Simulation summary

compound	space group	case	method	remark	formation energy [eV]
BaPd2Cu3	P6/mmm	neutral Ba interstitial, 36-atom cell, from the pure elements	r²SCAN	-	2.19
Hf3Pt2NiAl3	P31m	neutral Pt vacancy, 27-atom cell, from the pure elements	GGA-PBEsol	-	3.57
Ni₂PtFe	I4/mmm	neutral Ni vacancy (site 2 of 2), 48 atoms per supercell, pure elements as reference	GGA-PBEsol	-	1.68
Pd3Au4	Immm	neutral Pd-on-Au antisite (next to 4 Au and 8 Pd), 35-atom cell, Au-rich	SevenNet-l3i5 (machine-learned potential)	-	0.41
Ge₅Si₇	P2	neutral Ge vacancy (site 3 of 3), Ge-rich limit, 48-atom supercell	r²SCAN	-	3.84
RuNb₄	P1̄	neutral interstitial H, Ru-rich limit, 35-atom supercell	vdW-DF2	doubtful: it includes the strain energy of another functional's geometry	0.39
NbWRu2O8	Pmmm	neutral Ru vacancy (site 2 of 2), 36-atom cell, from the pure elements	r²SCAN	-	1.56
RbGaP	C2/m	neutral Rb vacancy, 36-atom cell, from the pure elements	HSE	doubtful: it includes the strain energy of another functional's geometry	0.95
Al₉CoMoNb	P312	neutral Al vacancy (site 3 of 4), 36 atoms per supercell, pure elements as reference	vdW-DF-C09	doubtful: it includes the strain energy of another functional's geometry	1.58
Pd₂ZrSi₂	Cmc2₁	neutral Zr vacancy, 30 atoms per supercell, pure elements as reference	HSE	doubtful: it includes the strain energy of another functional's geometry	3.63
Cr₂PbK₂O₈	R3̄m	neutral O vacancy (site 1 of 2), 26 atoms per supercell, pure elements as reference	r²SCAN	doubtful: the cell's symmetry or starting geometry may have kept it from a lower structure	3.93
SrNa₂O₂	P3̄m1	neutral Na vacancy, 45 atoms per supercell, pure elements as reference	GGA-PBEsol	-	2.40
Ga₂Pt₂YSr	C2/m	neutral Pt vacancy, 24 atoms per supercell, pure elements as reference	r²SCAN	-	2.71
CuPd₉Pt₂	P4/mmm	neutral Cu-on-Pt antisite defect, 48 atoms per supercell, pure elements as reference	GGA-PBEsol	-	-0.08
Ni₃Fe₂Ca	P6/mmm	neutral Ca interstitial, 36 atoms per supercell, pure elements as reference	BEEF-vdW	doubtful: it includes the strain energy of another functional's geometry	1.58
Zn₂AgBa	R3̄m	neutral interstitial B, 32 atoms per supercell, pure elements as reference	WC	doubtful: it includes the strain energy of another functional's geometry	1.58
MnFe3Ni4	P2/m	neutral Fe vacancy (next to 3 Fe, 1 Mn and 8 Ni), 32-atom cell, from the pure elements	PET-OMat-S (machine-learned potential)	-	1.71
ZnHgCd₄Te₆	Cm	neutral Zn-on-Cd antisite defect (site 2 of 4), 36 atoms per supercell, pure elements as reference	r2SCAN+D3(BJ)-ATM	-	0.08
Rh₅Mo₃	Amm2	neutral Rh vacancy (site 3 of 3), Rh-rich limit, 32-atom supercell	r²SCAN	-	3.02
Ga₂CaAs₂O₇	R32	neutral O interstitial, 36 atoms per supercell, pure elements as reference	LDA	doubtful: it includes the strain energy of another functional's geometry	-1.20
SnHf₂Se₆	C2/m	neutral Se vacancy (next to 3 Hf), 27 atoms per supercell, pure elements as reference	r2SCAN+D3(BJ)-ATM	-	2.87
ordered LiIn₀.₅Al₀.₅Se₂	I4̄2m	neutral In vacancy, 40 atoms per supercell, pure elements as reference	PET-OMat-S (machine-learned potential)	-	4.15
Pd₅ScS	P4/mmm	neutral S interstitial, 28 atoms per supercell, pure elements as reference	rev-vdW-DF2	doubtful: it includes the strain energy of another functional's geometry	1.20
Nb₂Ta₃HfN₆	P3m1	neutral Nb vacancy (site 1 of 2), 48 atoms per supercell, pure elements as reference	r²SCAN	-	2.30
Ni₄Ti₃Ge₂Si₂	C2/m	neutral interstitial H, 33 atoms per supercell, pure elements as reference	r2SCAN+rVV10	-	0.82
Al₂Ta₅TiC₄	P3̄m1	neutral Al vacancy, 48 atoms per supercell, pure elements as reference	r²SCAN	doubtful	3.50
AlNiPdHf	P6̄m2	neutral Ni-on-Pd antisite defect, 32 atoms per supercell, pure elements as reference	r²SCAN	-	0.38
Ca2Cu3AlGe4	P-4m2	neutral Ca vacancy, 30-atom cell, from the pure elements	r²SCAN	-	3.39
Pb₂RuCaO₆	P2₁/c	neutral O vacancy (site 1 of 3), 40 atoms per supercell, pure elements as reference	N12	doubtful: it includes the strain energy of another functional's geometry	2.36
Al₈CoHf₂	P4/mmm	neutral Al vacancy (site 3 of 3), 33 atoms per supercell, pure elements as reference	r2SCAN+SOC	doubtful: it includes the strain energy of another functional's geometry	2.00
SnMgAt₄	-	neutral Sn vacancy in a sheet, 36 atoms per supercell, pure elements as reference	r2SCAN+rVV10	doubtful: it includes the strain energy of another functional's geometry	1.80
ordered K₀.₈Na₀.₂At	R3̄m	neutral At-on-K antisite defect (site 2 of 2), 30 atoms per supercell, pure elements as reference	GGA-PBEsol	-	3.78